Computed values

r2SCAN predicts that Ga3BP4 in No. 38 has a hole mass (harmonic mean over directions) of 0.237 m_e.

WC gives CaIn2O4 in No. 227 (remark: doubtful) a hole mass (harmonic mean over directions) of 1.762 m_e.

r²SCAN+SOC predicts that Cs2PtF4Cl2 in No. 139 has a hole mass (harmonic mean over directions) of 3.235 m_e.

r2SCAN gives Mg2Hg2S3Se in No. 160 a hole mass (harmonic mean over directions) of 0.316 m_e.

PBEsol predicts that Na2AgTlBr6 in No. 146 (remark: doubtful) has a hole mass (harmonic mean over directions) of 1.051 m_e.

MS1 predicts that Zn2Ge2P3Sb in No. 5 has a hole mass (harmonic mean over directions) of 0.189 m_e.

AK13 gives CsRbMg2Cl6 in No. 225 (remark: doubtful) a hole mass (harmonic mean over directions) of 1.901 m_e.

optB88-vdW predicts that CsKAuP in No. 11 (remark: doubtful) has a hole mass (harmonic mean over directions) of 1.537 m_e.

r2SCAN gives CdMgZn2Te4 in No. 82 a hole mass (harmonic mean over directions) of 0.278 m_e.

r2SCAN gives BaPdO3 in No. 182 a hole mass (harmonic mean over directions) of 2.230 m_e.

r²SCAN+D4 predicts that Cs4Ag2PAs in No. 38 has a hole mass (harmonic mean over directions) of 1.182 m_e.

PBEsol gives CsCa2InCl6 in No. 146 a hole mass (harmonic mean over directions) of 3.281 m_e, a shear modulus (Hill average) of 10.18 GPa, a Young's modulus (Hill average) of 26.77 GPa, an elastic constant C11 of 39.22 GPa and an elastic constant C12 of 22.06 GPa.

PBEsol+D3(BJ) predicts that BaRaCaSeO6 in No. 216 (remark: doubtful) has a hole mass (harmonic mean over directions) of 1.857 m_e.

PBEsol gives KNaCa2F2Br4 in Amm2 (remark: doubtful) a hole mass (harmonic mean over directions) of 1.649 m_e.

LDA predicts that RbCdIrBr4Cl2 in No. 5 has a hole mass (harmonic mean over directions) of 1.822 m_e, an energy of mixing from RbCdIrCl6 and RbCdIrBr6 in the P312 structure of -2.192 meV/atom and a highest zone-centre vibration of the computed cell of 336.8 cm⁻¹.

PBEsol predicts that SrPb3S4 in No. 221 has a hole mass (harmonic mean over directions) of 0.119 m_e, a shear modulus (Hill average) of 31.44 GPa, a Young's modulus (Hill average) of 80.01 GPa, a highest zone-centre vibration of the computed cell of 216.8 cm⁻¹, an energy of mixing from PbS and SrS in the Fm-3m structure of -11.52 meV/atom and a Poisson's ratio (Hill average) of 0.273.